We ran r²SCAN+rVV10 with HSE06 band edges on Au(111) on top of scheelite-structured SrMoO₄(001) and found that its n-type SBH is 1.71 eV.